Calculated properties

[r2SCAN] Ti3Zn4Ga2 intermetallic in C2/m, No. 12: ε″ (interband, 0.5 eV) = 31, ε″ (interband, 0.75 eV) = 32, ε″ (interband, 1 eV) = 35, ε″ (interband, 1.25 eV) = 29, ε″ (interband, 1.5 eV) = 22, ε″ (interband, 2 eV) = 15
[r2SCAN] Ca4PtAu intermetallic in P4/mmm, No. 123: avg. Bader vol. (Ca) = 17.2 Å^3, avg. Bader vol. (Pt) = 53.0 Å^3, avg. Bader vol. (Au) = 54.4 Å^3
[r2SCAN] Rh6Cu5Sb (rhodium copper antimonide) in Cmmm, No. 65: volume = 13.4 Å3/atom
[r2SCAN+rVV10] Na2Se5Si2 in Cmcm, No. 63: energy offset between the first and second valence bands = 0.00 eV
[r2SCAN] Mg2Rh2P in P4/mbm: reflectance at 450 nm = 43 %, reflectance at 550 nm = 48 %, reflectance at 633 nm = 49 %, reflectance at 650 nm = 47 %
[r2SCAN+rVV10] Al2CuISe3 in Cm, No. 8: calculated electronic band gap = 1.63 eV
[r2SCAN+U+rVV10] Cl5ORb2W in I4mm, No. 107: Néel transition temperature = 6.3 K, magnetic transition temperature from mean-field theory (MFT) = 15 K, Weiss temperature = -15 K, magnon bandwidth W = 7.9 meV, spin-wave velocity vsw (maximum) = 5.9 km s⁻¹
[r2SCAN] BaAgGa2Al intermetallic in I-4m2, No. 119: plasma frequency = 4.76 eV, RMS Fermi velocity = 7.34 ×10⁵ m/s, electrical resistivity times electron MFP = 16.4 ×10⁻¹⁶ Ω m², lowest plasma frequency ωp = 4.70 eV, largest principal value of ωp = 4.88 eV, best-axis ρλ = 15.7 ×10⁻¹⁶ Ω m²
[r2SCAN] Lu2TlC (lutetium thallium carbide) in P63/mmc, No. 194: calculated band gap including spin-orbit coupling = 0.00 eV
[r2SCAN+rVV10] AgBr4H2Rb in I222, No. 23: Br quadrupolar coupling constant CQ (absolute value) = 183 MHz, highest ν_NQR(Br) = 96.9 MHz
[r2SCAN] AsFLi4 in Cmc21, No. 36: As 4s PDOS per atom integrated over occupied states = 1.7, mean energy of the filled arsenic 4s states measured from the valence band edge = -9.58 eV, As 4p PDOS per atom integrated over occupied states = 4.9, mean energy of the filled arsenic 4p states measured from the valence band edge = -1.38 eV, F 2p PDOS per atom integrated over occupied states = 5.8, mean energy of the filled fluorine 2p states measured from the valence band edge = -7.03 eV
[r2SCAN] Sc2InIrO8 (scandium indium iridium oxide) in Cmmm, No. 65, 193Ir Mössbauer spectrum: Ir isomer shift δ (vs. Ir metal) = 1.45 mm/s
[r2SCAN+rVV10] Sr3ScAs3 (strontium scandium arsenide) in Cmce, No. 64: energy offset between the first and second valence bands = 0.07 eV
[r2SCAN+rVV10] C18H32CuN2O16 in P-1, No. 2: magnetic moment per atom = 0.01 μB per atom
[r2SCAN] Sc3Zr4TaN8 in R-3m: Ta quadrupolar coupling constant CQ (absolute value) = 209 MHz, highest ν_NQR(Ta) = 44.7 MHz
[r2SCAN+rVV10] Cl5Fr2Sb in I4mm, No. 107: Sb 5s PDOS per atom integrated over occupied states = 1.8, mean energy of the filled antimony 5s states measured from the valence band edge = -7.22 eV, Sb 5p PDOS per atom integrated over occupied states = 2.1, Cl 3p PDOS per atom integrated over occupied states = 5.5, mean energy of the filled chlorine 3p states measured from the valence band edge = -1.88 eV
[r2SCAN+rVV10] BaIr4Bi12 intermetallic in Im-3, No. 204: calculated electronic band gap = 0.00 eV
[r2SCAN+rVV10] 2H-GaS: electron effective mass = 0.53 m_e
[r2SCAN+rVV10] Ba3Sr2CaTe6 (barium strontium calcium telluride) in C2/m, No. 12: second-order elastic constant C11 = 79.6 GPa, second-order elastic constant C12 = 11.9 GPa, second-order elastic constant C13 = 13.9 GPa, second-order elastic constant C22 = 60.8 GPa, second-order elastic constant C23 = 32.0 GPa, second-order elastic constant C33 = 59.4 GPa
[r2SCAN] Y2Cu3Al5 intermetallic in Ibam, No. 72: EFG Vzz (Y) = 3.85 ×10²¹ V/m², η of the EFG at Y = 0.08
[r2SCAN] BaScGa2 intermetallic in P4/mmm, No. 123: avg. Bader vol. (Ba) = 27.9 Å^3, avg. Bader vol. (Sc) = 13.0 Å^3, avg. Bader vol. (Ga) = 29.7 Å^3
[r2SCAN] Ca3Au2Ga7 in R-3m: volume-normalised absorption cross-section of a small spherical particle in water over 400–700 nm = 16 μm²/μm³, volume-normalised absorption cross-section of a small spherical particle in water over 700–1350 nm = 3.8 μm²/μm³
[r2SCAN] Ta8VGa2 intermetallic in C2/m, No. 12: mean Bader charge on tantalum atoms = 0.15 e, mean Bader charge on vanadium atoms = 0.47 e, mean Bader charge on gallium atoms = -0.85 e
[r2SCAN] TiPt2Cu intermetallic in I4/mmm, No. 139: EFG Vzz (Ti) = -1.34 ×10²¹ V/m², η of the EFG at Ti = 0.00, Ti quadrupolar coupling constant CQ (absolute value) = 8.00 MHz, highest ν_NQR(Ti) = 1.71 MHz, EFG Vzz (Cu) = -3.10 ×10²¹ V/m², η of the EFG at Cu = 0.00
[r2SCAN] Ca2Zn6Al intermetallic in P-3m1, No. 164: Ca 3d partial density of states at the Fermi level per eV per Ca atom = 0.48, Zn 3d partial density of states at the Fermi level per eV per Zn atom = 0.008, Al 3p partial density of states at the Fermi level per eV per Al atom = 0.47
[r2SCAN+rVV10] PtSe4 (platinum selenide) in P21/c, No. 14: ε′(633 nm) = 17, Im(ε) at 633 nm = 15
[r2SCAN] Li3B7O12 in P-1: second-order elastic constant C11 = 204 GPa, second-order elastic constant C12 = 53.2 GPa, second-order elastic constant C13 = 26.0 GPa, second-order elastic constant C22 = 109 GPa, second-order elastic constant C23 = 39.3 GPa, second-order elastic constant C33 = 104 GPa
[r2SCAN+rVV10] CsNaCuAs in P21/m: volume = 29.2 Å3/atom
[r2SCAN] Ti6TaIn intermetallic in R-3m, No. 166: Ti 3d PDOS per atom integrated over occupied states = 2.9, barycentre of the filled part of the Ti 3d band referenced to the Fermi energy = -1.22 eV, Ta 5d PDOS per atom integrated over occupied states = 4.2, barycentre of the filled part of the Ta 5d band referenced to the Fermi energy = -1.38 eV, In 5s PDOS per atom integrated over occupied states = 1.2, barycentre of the filled part of the In 5s band referenced to the Fermi energy = -6.29 eV
[r2SCAN+rVV10] RbAcAu2Sb2 (rubidium actinium gold antimonide) in P-3m1, No. 164: mean Bader charge on rubidium atoms = 0.77 e, mean Bader charge on actinium atoms = 1.85 e, mean Bader charge on gold atoms = -0.84 e, mean Bader charge on antimony atoms = -0.47 e
[r2SCAN+rVV10] CdCl2H6N2 in C2/m, No. 12: heat of formation = -0.74 eV per atom; vs experimental value: CdCl2H6N2 (Cmmm): formation enthalpy = -152 kcal/mol (298 K)
[r2SCAN+U shifted to the HSE06 gap] MgCoF6 (magnesium cobalt fluoride) in R-3, No. 148: refractive index extrapolated to infinite wavelength = 1.70, clamped-ion dielectric permittivity ε(∞) = 2.89, index of refraction at 589 nm = 1.75, double refraction at long wavelengths = 0.005, birefringence Δn at 589 nm = 0.006, V-number = 18